GGA-PBEsol run on ordered Zr0.5Ti0.5Au4 (P4/m) finished: lowest optical phonon at the zone centre (negative if imaginary) = 56.74 cm⁻¹
SevenNet-0 (machine-learned potential) run on Pt2AgB (P-3m1) finished: lowest optical phonon at the zone centre (negative if imaginary) = 70.45 cm⁻¹
r²SCAN run on Ti2ZrNi4Sb4 (I-42m), +4.5% shear strain between [100] and [001] finished: lowest optical phonon at the zone centre (negative if imaginary) = 103.2 cm⁻¹
HISS run on Zr2SiGeO8 (I-4m2) finished: lowest optical phonon at the zone centre (negative if imaginary) = 137.3 cm⁻¹
r²SCAN run on KAlO2 (P63/mmc) finished: lowest optical phonon at the zone centre (negative if imaginary) = 96.20 cm⁻¹, mean electronic relative permittivity = 3.050, long-wavelength refractive index (mean over directions) = 1.747, birefringence (extraordinary less ordinary index) = 0.018 [experiment: KAlO2 (cubic, Fd-3m): refractive index 1.603 (single crystal, at 589 nm)]
r²SCAN run on AlVO4 (Cmcm) finished: lowest optical phonon at the zone centre (negative if imaginary) = 189.7 cm⁻¹, mean electronic relative permittivity = 3.853, long-wavelength refractive index (mean over directions) = 1.963
GGA-PBEsol run on FeV (Pm-3m), -2% biaxial strain parallel to (001) finished: lowest optical phonon at the zone centre (negative if imaginary) = 209.9 cm⁻¹
GGA-PBEsol run on AgGaTe2O8 (C2/m), lattice fixed to that of AgInTe2O8 finished: lowest optical phonon at the zone centre (negative if imaginary) = 37.42 cm⁻¹
BEEF-vdW run on SrAuIn2Ge (I4mm) finished: lowest optical phonon at the zone centre (negative if imaginary) = 42.61 cm⁻¹
MACE-MPA-0 (machine-learned potential) run on Sr2N2Cl (C2/c), -1% biaxial strain parallel to (001) finished: lowest optical phonon at the zone centre (negative if imaginary) = 77.70 cm⁻¹
r²SCAN run on Ba2CaZnC4O12 (Pm) finished: lowest optical phonon at the zone centre (negative if imaginary) = -68.41 cm⁻¹, mean electronic relative permittivity = 2.855, long-wavelength refractive index (mean over directions) = 1.690
GGA-PBEsol run on Sr2BaPbTe4 (P2/m) finished: lowest optical phonon at the zone centre (negative if imaginary) = 34.44 cm⁻¹, mean electronic relative permittivity = 7.976, long-wavelength refractive index (mean over directions) = 2.824
PET-OMAD-S+D3(BJ) (machine-learned potential) run on MgGa4As4Se (R3m) finished: lowest optical phonon at the zone centre (negative if imaginary) = 30.82 cm⁻¹
PET-OMAD-S (machine-learned potential) run on CdZn2SeTe2 (P2), -1.2% uniaxial strain along [010] finished: lowest optical phonon at the zone centre (negative if imaginary) = 27.09 cm⁻¹
GGA-PBEsol run on Ca3AlN3 (P4/mmm), +2% [001] uniaxial strain, lateral dimensions fixed finished: lowest optical phonon at the zone centre (negative if imaginary) = 116.3 cm⁻¹
GGA-PBEsol run on CaBi2HfO6 (R3), at 6 GPa finished: lowest optical phonon at the zone centre (negative if imaginary) = 89.18 cm⁻¹, mean electronic relative permittivity = 5.855, long-wavelength refractive index (mean over directions) = 2.420, birefringence (extraordinary less ordinary index) = -0.083